- In3LaY2Ga3 (#38): PET-OMAD-S (machine-learned potential) K0 64 GPa
- FeIr3 (#123), substitutional Mg impurity at the Ir site (MgIr) (site 1 of 2), 1 out of 24: PBEsol ΔE_sub -0.08 eV
- Ga5AlPSb5 (#1), neutral interstitial Li atom (Li_i), 24-site supercell, all Δμ = 0 relative to the elemental phases: LDA (remark: doubtful: it includes the strain energy of another functional's geometry) defect formation energy -0.47 eV
- Pt2CuZn (P4/mmm): r2SCAN density of states within about 0.4 eV of the Fermi energy 0.514 states/eV per atom
- Hf2ZrAl (#123), substitutional Pb impurity at the Al site (PbAl), 1 out of 8: r²SCAN+SOC density of states within about 0.4 eV of the Fermi energy 0.824 states/eV per atom
- In2Ga2BAs5 (I-4m2), (100) surface, 4.0 Å film: r²SCAN+D3(BJ) ionisation energy 4.85 eV
- SnPtO4 (#65), (100)-oriented surface, thickness t = 6.5 Å: PBEsol ionisation energy 6.44 eV
- Pb2Sn4S3Se3 (#10), (110)-oriented surface, thickness t = 3.6 Å: LDA ionisation energy 4.74 eV
- Ti4In, film, in (010) orientation,, t_film ≈ 8 Å, surface ∥ parent {001}_tet: HSE12 (remark: doubtful: the cells may be in different spin or electronic states, so their differences needn't come from the stated change) density of states within about 0.2 eV of the Fermi energy 0.775 states/eV per atom
- Nb3Au2 (#139), substitutional Ir impurity at the Au site (IrAu), 25% Ir substitution: LDA density of states within about 0.4 eV of the Fermi energy 0.759 states/eV per atom
- Ta2Ru (#164), substitutional Hf impurity at the Ta site (HfTa) (next to 5 Ru and 3 Ta), 1 out of 24: PBEsol density of states within about 0.4 eV of the Fermi energy 0.502 states/eV per atom
- ThPt4Ge12 (#204), substitutional Au impurity at the Pt site (AuPt), 1 out of 8: r2SCAN cell parameter a 8.644 angstrom, average bond length at the dopant site (6 nearest neighbors) 2.561 angstrom, lattice volume change on a per-atom basis 0.570 %
- MgZn5O6 (#115), neutral Mg vacancy (VMg), 48 atoms/cell: r2SCAN M_tot per cell 2 Bohr magnetons, largest single-site spin moment (m_max) 0.401 Bohr magnetons
- CrMoCN (P3m1), (11-20) surface, 7.0 Å film: HSE06 theoretical bandgap energy 0.00 eV
- TaRu5Si4 (#123), (110)-oriented surface, thickness t = 8.2 Å: r2SCAN E_vac − EF 4.78 eV
- CdZn4Se2Te3 (#8), substitutional Bi impurity at the Te site (BiTe) (next to 3 Cd and 1 Zn), 1 out of 9: r2SCAN ΔE_sub 1.94 eV
- MgZr3N (#221), substitutional Hf impurity at the Zr site (HfZr), 1 out of 24: HSE06 density of states within about 0.4 eV of the Fermi energy 0.401 states/eV per atom
- MgInBr3 (#62), (010)-oriented surface, thickness t = 3.9 Å: HSEsol E_vac − E_CBM 2.47 eV
- Mn2FeGa (#123), neutral interstitial H atom (H_i), 32 atoms/cell: PBEsol density of states within about 0.4 eV of the Fermi energy 0.857 states/eV per atom, near-EF spin polarization 13.87 %, M_tot per cell 44.24 Bohr magnetons, largest single-site spin moment (m_max) 1.928 Bohr magnetons
- AuBi2Te (R-3m), (11-20) surface, 6.3 Å film: PBEsol surface energy γ 0.48 J/m2
- PdCu3Ga3 (#176), (0001)-oriented surface, thickness t = 10.4 Å: PBEsol density of states within about 0.2 eV of the Fermi energy 0.395 states/eV per atom
- Fe2CoGe (F-43m), (110) surface, 4.0 Å film: r2SCAN largest single-site spin moment (m_max) 3.016 Bohr magnetons
- Cu6ZnCdSn4O12 (#107): r²SCAN+rVV10 (remark: doubtful: the cell and its end members may not have kept one structure) mixing enthalpy with respect to P4mm Cu3CdSn2O6 and P4mm Cu3ZnSn2O6 0.477 meV/atom
- CaSO4 (P6422), neutral S vacancy, 54-atom cell, from the pure elements: PET-OMat-S (machine-learned potential) defect formation energy 9.08 eV
- Sc5Ge3 (Fmmm): PBEsol density of states within about 0.4 eV of the Fermi energy 1.078 states/eV per atom
- Ca2IrRh3 (#166), neutral Rh antisite on the Ir site (RhIr), 24-site supercell, all Δμ = 0 relative to the elemental phases: SevenNet-l3i5 (machine-learned potential) defect formation energy 0.16 eV
- Pt5AgSi (#123), neutral Pt vacancy (VPt) (11-fold site), 28-site supercell, all Δμ = 0 relative to the elemental phases: LDA (remark: doubtful: it includes the strain energy of another functional's geometry) defect formation energy 1.89 eV
- KVS2O8 (#148), neutral O vacancy (Vac_O) (4-fold site), 36 atoms/cell: HSE06 (remark: doubtful) theoretical widest DOS gap near the Fermi level EF 3.278 eV
- La2GeI2 (#164), freestanding sheet, 2-layer: r²SCAN+D3(BJ) E_vac − E_CBM 4.44 eV
- Co7Cu3 (Amm2): optPBE-vdW (remark: doubtful: it includes the strain energy of another functional's geometry) enthalpy of formation 0.10 eV atom⁻¹
- SrPd2Al (#59), (010)-oriented surface, thickness t = 13.8 Å: r2SCAN surface energy γ 1.14 J/m2
- CdGePAs (#9): r2SCAN electron band mass 0.06 m₀